{"compound": "silicon vacancy defect on the (021) surface (Si termination) of C49-structured HfSi2", "system": "as-cleaved surface cell kept, top atoms shifted to the lowest minimum found", "method": "RPBE", "remark": "not checked against measurements; uses lower magnetic states in which it wasn't relaxed", "effective formation energy at 300 °C relative to the stoichiometric bulk crystal [eV]": 1.00}
{"compound": "the Al vacancy on Al/Zr-terminated CrB-type ZrAl(001)", "system": "ideal cut", "method": "r²SCAN", "remark": "not checked against measurements; may include the magnetism of the slab's underside; this ideal face wouldn't be stable in equilibrium", "effective formation energy at 300 °C relative to the stoichiometric bulk crystal [eV]": 0.63}
{"compound": "Si adatom on the Si termination of C49-ZrSi2(021)", "system": "ideal bulk-truncated surface", "method": "r²SCAN", "remark": "not checked against measurements; another, rearranged cut of this plane is lower; this ideal face wouldn't be stable in equilibrium", "effective formation energy at 300 °C relative to the stoichiometric bulk crystal [eV]": -0.54}
{"compound": "silicon adatom on the mixed hafnium–silicon termination of FeB-type HfSi(110)", "system": "ideal bulk-truncated surface", "method": "GGA-PBEsol", "remark": "not checked against measurements; another, rearranged cut of this plane is lower; this ideal face wouldn't be stable in equilibrium", "effective formation energy at 300 °C relative to the stoichiometric bulk crystal [eV]": -0.31}
{"compound": "Al adatom on Al/Y-terminated D019 Al3Y(0001)", "system": "ideal bulk-truncated surface", "method": "GGA-PBEsol", "remark": "not checked against measurements; this ideal face wouldn't be stable in equilibrium", "effective formation energy at 300 °C relative to the stoichiometric bulk crystal [eV]": -0.38}
{"compound": "Ru2Si", "space_group": "Pnma, orthorhombic", "system": "silicon self-interstitial", "method": "RPBE", "remark": "not checked against measurements", "effective energy of formation of the defect at 300 °C, stoichiometric crystal [eV]": 2.81}
{"compound": "aluminum adatom on the aluminum-terminated (101) face of D0_22-type Al3Ti", "system": "lowest-energy termination, no surface reconstruction", "method": "GGA-PBEsol", "remark": "not checked against measurements", "effective formation energy at 300 °C relative to the stoichiometric bulk crystal [eV]": 0.66}
{"compound": "osmium monosilicide", "space_group": "Pm-3m, cubic", "system": "silicon self-interstitial", "method": "GGA-PBEsol", "remark": "not checked against measurements", "effective energy of formation of the defect at 300 °C, stoichiometric crystal [eV]": 6.74}
{"compound": "single La adatom on the La-terminated (111) surface of C15-Al2La", "system": "ideal bulk-truncated surface", "method": "RPBE", "remark": "not checked against measurements; may include the magnetism of the slab's underside; another, rearranged cut of this plane is lower; this ideal face wouldn't be stable in equilibrium", "effective formation energy at 300 °C relative to the stoichiometric bulk crystal [eV]": 1.36}
{"compound": "Ni2Al3", "space_group": "P-3m1, trigonal", "system": "aluminum vacancy", "method": "GGA-PBEsol", "remark": "the same calculation in r2SCAN missed its lab check on diffusion in compounds", "effective energy of formation of the defect at 300 °C, stoichiometric crystal [eV]": 2.88}
{"compound": "single Ti adatom on the Si-terminated (021) surface of C49-TiSi2", "system": "ideal bulk-truncated surface", "method": "r²SCAN", "remark": "not checked against measurements; uses lower magnetic states in which it wasn't relaxed; another, rearranged cut of this plane is lower; this ideal face wouldn't be stable in equilibrium", "effective formation energy at 300 °C relative to the stoichiometric bulk crystal [eV]": 1.45}
{"compound": "V_Ru on the Al/Ru-terminated (110) surface of Os2Al3-type Ru2Al3", "system": "ideal bulk-truncated surface", "method": "r²SCAN", "remark": "not checked against measurements; uses lower magnetic states in which it wasn't relaxed; this ideal face wouldn't be stable in equilibrium", "effective formation energy at 300 °C relative to the stoichiometric bulk crystal [eV]": 0.47}
{"compound": "Cu2Al3", "space_group": "P-3m1, trigonal", "system": "Al on Cu's site paired with one Cu vacancy", "method": "GGA-PBEsol", "remark": "the same calculation in r2SCAN missed its lab check on diffusion in compounds", "effective energy of formation of the defect at 300 °C, stoichiometric crystal [eV]": 1.43}
{"compound": "the Si adatom on Si-terminated MnP-type IrSi(011)", "system": "ideal cut, lowest-energy termination", "method": "GGA-PBEsol", "remark": "not checked against measurements; the perfect crystal would probably distort at 0 K; the crystal distorts easily, so it may depend on the cell; may not be converged with the cell's size", "effective formation energy at 300 °C relative to the stoichiometric bulk crystal [eV]": 0.71}
{"compound": "Mo adatom on Al-terminated A15 Mo3Al(111)", "system": "lowest-energy termination, no surface reconstruction", "method": "GGA-PBEsol", "remark": "not checked against measurements; its lowest form is Mo on Al's site plus Al adatom; this ideal face wouldn't be stable in equilibrium", "effective formation energy at 300 °C relative to the stoichiometric bulk crystal [eV]": -0.08}
{"compound": "Pd2Al3", "space_group": "P-3m1, trigonal", "system": "aluminum self-interstitial", "method": "GGA-PBEsol", "remark": "not checked against measurements", "effective energy of formation of the defect at 300 °C, stoichiometric crystal [eV]": 0.47}